an isolated Na⁰–Br⁰ atom pair (lowest-lying state found, central collision (b = 0), energy in the centre-of-mass frame) was studied in scalar-relativistic Hartree-Fock (remark: not checked against measurements), where its minimum internuclear distance at a collision energy of 1000 eV equals 0.4606 angstrom and its minimum internuclear distance at a collision energy of 3000 eV equals 0.3028 angstrom.
As on N's site at the I1 stacking fault on (0001) in GaN [P63mc] (charge 0) was studied in HSE06 on r2SCAN geometries (remark: not checked against measurements), where its E_seg at the site nearest the fault plane, negative for binding equals -0.074 eV.
Tetrakis(dimethylamido)hafnium adsorbed on amorphous InGaZnO4 surface with an OH density of 6.9 nm⁻² (10 Pa gas pressure, 1.16 nm² cell) was studied in transition-state theory on ωB97M-V//r2SCAN+rVV10 (remark: not checked against measurements; a lower, reacted state exists; one patch of a glass that a learned potential made; the slab has a lower form), where its lg θeq for molecular adsorption at 250 °C, with no reactions considered equals 0.0.
Within TASK on r2SCAN geometries, GaAs:Al (F-43m, [Al] = 1.4×10²¹ cm⁻³, 6.25% of the Ga sublattice) (periodically repeated neutral dopants, lattice constants fixed at the undoped r2SCAN values, no SOC) (remark: the same calculation in HSE06 missed its lab check) is found to have a computed dopant-induced band-gap change ΔEg between host-derived band edges of 0.117 eV.
Within ωB97M-V/SMD//B3LYP-D4, the intermediate in the aqueous oxidation of the Si-H bond of Si(OSiH3)2(SiH3)-H (a cluster model of silicon's native oxide) by H2O2 (3 further explicit waters, etchant at 1 mol/L, multistep oxidation; at this point: adduct) is found to have a Si–H(leaving group) Wiberg bond index of 0.85, an intrinsic atomic orbital (IAO) charge on the Si center of 1.19 e and a leaving H atom charge (IAO) of -0.21 e.
gaseous ZnMe(SiH3) (name: methyl(silyl)zinc) was studied in ωB97M-V//ωB97X-D3(BJ), where its C 2p contribution to the orbital from which the electron is removed in vertical ionisation equals 39 %, its Si 3p contribution to the orbital from which the electron is removed in vertical ionisation equals 39 %, its H 1s contribution to the orbital from which the electron is removed in vertical ionisation equals 5 %, its Si 3s contribution to the orbital from which the electron is removed in vertical ionisation equals 5 %, its hole-orbital weight outside the occupied free-atom shells (vertical ionization) equals 8 % and its rms radius of the orbital vacated by ionization without geometry relaxation equals 2.2 angstrom.
HfCl4 adsorbed on a full inhibitor layer of methanethiol (bound by MeSH → CH3S* + ½ H2; 8.1 per nm²), less one molecule per cell, on bare tungsten(110) (10 Pa gas pressure, 1.48 nm² cell) was studied in transition-state theory on rev-vdW-DF2//r2SCAN+rVV10 (remark: not checked against measurements; the reference layer relaxed to a lower form; with estimated vibrations), where its lg θeq for molecular adsorption at 250 °C, with no reactions considered equals -10.0.
The reaction Zr(NMe2)4 → ZrC8H24N4* (in which the surface's N-Si bond parts; Zr(NMe2)4 = tetrakis(dimethylamido)zirconium) on a-Si3N4 with 4.3 NH2/nm² and 4.3 NH/nm² (in-plane cell area 1.16 nm²) was studied in r2SCAN+rVV10 (remark: not checked against measurements; its edge-sharing tetrahedra may be unusually reactive; one patch of a glass that a learned potential made; other bonds change too; the slab has a lower form), where its energy change from isolated reactants to adsorbed products, surface annealed equals -2.03 eV.
Within r2SCAN+rVV10 on rev-vdW-DF2 geometries, an ordered monolayer of the thiol C4H10S (R-SH → RS* + ½ H2, R = butyl) on (111) face of bare iridium (coverage 4.49 molecules nm⁻², 2 per surface cell) (remark: not checked against measurements) is found to have a Φ_bare of 5.64 eV.
a 6-atom In cluster on bare MgO(100) (unreacted with the surface) was studied in rev-vdW-DF2 (remark: the same calculation in r2SCAN+rVV10 missed its lab check), where its energy of the heaped or upright form less the flat-lying form equals 0.36 eV.
Within DFT-PBEsol, a single Ru adatom at a B step (with a triangular microfacet) of Ru(0001), with W in every third edge site (remark: the same calculation in r2SCAN+rVV10 missed its lab check on barriers; the added element's arrangement is assumed) is found to have an upper-terrace surface diffusion activation energy, hop mechanism of 0.748 eV, a diffusion barrier for hopping along the lower step edge of 0.751 eV, a step-descent barrier by hopping, from the upper step edge of 0.787 eV, an Ehrlich–Schwoebel barrier for hopping (step-descent saddle energy minus terrace saddle energy) of -0.034 eV, an Ea for step descent by exchange (initial state at the upper step edge) of 0.838 eV and a Schwoebel barrier for exchange at the step edge (descent saddle less terrace saddle) of 0.016 eV.
Al(CH3CH(CH2)CH3)F2 adsorbed on Al-terminated RuAl(100) was studied in rev-vdW-DF2 (remark: this method missed its lab check), where its adsorbate binding energy (negative = attractive) equals -2.58 eV and its formation energy w.r.t. Al(s) + CH4(g) + HF(g) + H2(g) equals -2.71 eV.
Within HSE06-D3(BJ)//r2SCAN+rVV10, the reaction O-H* + Ru(tmm)(CO)3 → O-Ru(CO)3(tmm·H)* (Ru(tmm)(CO)3 = tricarbonyl(trimethylenemethane)ruthenium) at a full inhibitor layer of benzoic acid (bound by PhCOOH + OH* → C7H5O2* + H2O; 0.7 per nm²) on methylated a-SiO2 (SiOCH model) with 2.8 Si-CH3 and 1.4 OH per nm² (in-plane cell area 1.45 nm²) (remark: not checked against measurements; one patch of a glass that a learned potential made; the slab may have a lower form) is found to have a TS energy relative to separated reactants of 1.33 eV, an activation barrier from the adsorbed state of 2.01 eV, a shift of the transition-state energy by the inhibitor, inhibited less uninhibited surface, each at its best site of 0.89 eV and a reaction energy with the products still adsorbed, referenced to the separated reactants of 0.42 eV.
Within binary-encounter-Bethe (BEB) theory on Hartree-Fock orbitals with an ωB97M-V threshold, gaseous TiCl3(OMe) (name: trichloro(methoxo)titanium) (remark: not checked against measurements; Hartree-Fock's electronic state may differ from DFT's) is found to have a maximum total ionisation cross section by electron impact of 15.7 Å² and an electron energy at the ionization cross section maximum of 78 eV.
Within r2SCAN+rVV10, the reaction HfCl4 → HfCl3* + Cl* at a full inhibitor layer of (dimethylamino)trimethylsilane (bound by SiMe3(NMe2) → SiC5H14N* + ½ H2; 2.0 per nm²) on bare molybdenum(110) (in-plane cell area 1.54 nm²) (remark: other bonds change too; the inhibitors move aside, over an unknown barrier) is found to have a net Bader charge of the reacting Hf atom at the TS of 1.68 e and a net Bader charge of the reacting Cl atom at the TS of -0.69 e.
the gas-phase dissociation BMe(NMe2)2 → B(NMe2)2 + CH3 was studied in B2GP-PLYP-D3(BJ)//ωB97X-D3(BJ) (remark: not checked against measurements), where its BDE(0 K) equals 4.17 eV.